Compound; Space group; Theory; Shear modulus μ [GPa]; Young's modulus E [GPa]; Lateral contraction ratio ν; ρ_calc [g/cm^3]; Bulk modulus of elasticity [GPa]; Universal elastic anisotropy index; expt.
Pd8Pt; I4/mmm; DFT (r2SCAN); 58.9; 160; 0.36; 12.9; 193; 0.74; -
InVSe3; P21/m; DFT (r2SCAN); 20.9; 47.8; 0.15; 5.54; 14.9; 3.8; -
CeCrB4; Pbam; DFT (r2SCAN); 196; 442; 0.13; 6.35; 197; 0.18; -
Mn3Si3O10; C2/c; r²SCAN+U; 54.7; 134; 0.22; 3.61; 67.6; 1.2; -
AuInTe2; P-4m2; r²SCAN+rVV10; 14.4; 39.4; 0.37; 7.18; 50.3; 0.97; -
Mn4FeCo3; Immm; DFT (r2SCAN); 93.5; 232; 0.24; 7.76; 150; 0.80; -
Y3Zr4; P63/m; DFT (r2SCAN); 32.2; 82.8; 0.29; 5.55; 64.3; 0.04; -
HfZr2FeRh2Al3; Amm2; DFT (r2SCAN); 56.0; 149; 0.33; 7.76; 145; 1.3; -
C22H24Eu2O16; P-1; r²SCAN+rVV10; 11.8; 31.4; 0.33; 2.27; 27.6; 4.5; -
K2Al2O(OH)6; Aea2; DFT (r2SCAN); 16.3; 42.1; 0.29; 2.19; 33.5; 1.4; K2Al2O(OH)6 (phase not stated): density = 2.13 g/cm³ (298 K)
Nb2BP; P63/mmc; DFT (r2SCAN); 144; 352; 0.22; 6.67; 212; 0.44; -
Sr2BN2Cl; Pnma; DFT (r2SCAN); 19.9; 53.5; 0.34; 3.46; 56.8; 0.34; Sr2BN2Cl (orthorhombic): density = 3.48 g/cm³ (X-ray density)
SrMgSi2P4; I-4; DFT (r2SCAN); 28.4; 73.7; 0.30; 2.80; 50.7; 1.5; -
RbO3; P21; DFT (r2SCAN); 8.9; 23.0; 0.30; 3.15; 17.5; 0.59; -
PdCu2Au; I4/mmm; DFT (r2SCAN); 51.0; 139; 0.36; 12.9; 167; 2.5; -
Y2AuIn; P4/mmm; DFT (r2SCAN); 33.3; 87.0; 0.30; 8.17; 74.3; 0.37; -